1. CaTiV2O8 (I-4m2), on the lattice of CaZrV2O8: PET-MAD-S 1.6 (machine-learned potential) lowest zone-center optical phonon frequency (negative if imaginary) -133.6 cm^-1
2. molybdenum zirconium nitride (Mo₂ZrN) (Cmmm): r²SCAN lowest zone-center optical phonon frequency (negative if imaginary) 128.7 cm^-1
3. anti-CdI2-type ditantalum carbide: PET-MAD-S 1.6 (machine-learned potential) lowest zone-center optical phonon frequency (negative if imaginary) 108.4 cm^-1
4. La-In-Ga compound La₂InGa (P4/mmm): GGA-PBEsol lowest zone-center optical phonon frequency (negative if imaginary) 75.62 cm^-1
5. InGaB₂N₄ (Amm2), under uniaxial strain of +3.6% in the [010] direction, other dimensions fixed: r²SCAN lowest zone-center optical phonon frequency (negative if imaginary) -274.0 cm^-1, ⟨ε_∞⟩ 6.025, static refractive index n(0) averaged over directions 2.455
6. Rb₂HgGeSe₄ (I4̄2m), -1% (100) biaxial strain: r²SCAN lowest zone-center optical phonon frequency (negative if imaginary) 33.12 cm^-1, ⟨ε_∞⟩ 5.303, static refractive index n(0) averaged over directions 2.303
7. TiMo2Al (Ama2): EAM (force field) lowest zone-center optical phonon frequency (negative if imaginary) 136.3 cm^-1
8. titanium tungsten chromium carbide (TiWCrC₃) (P3m1): HSE lowest zone-center optical phonon frequency (negative if imaginary) 61.14 cm^-1
9. GeS2 (I41/amd): vdW-DF3-opt1 lowest zone-center optical phonon frequency (negative if imaginary) -213.5 cm^-1
10. barium molybdenum oxide (BaMo₂O₄) (Imma): GGA-PBEsol lowest zone-center optical phonon frequency (negative if imaginary) -252.2 cm^-1
11. Sr2HfS4 (Pbam), +0.5% uniaxial strain along [010]: GGA-PBEsol lowest zone-center optical phonon frequency (negative if imaginary) 21.41 cm^-1, ⟨ε_∞⟩ 6.252, static refractive index n(0) averaged over directions 2.500
12. cadmium zinc arsenide (CdZn₂As₂) (R3̄m): r²SCAN+rVV10 lowest zone-center optical phonon frequency (negative if imaginary) -34.08 cm^-1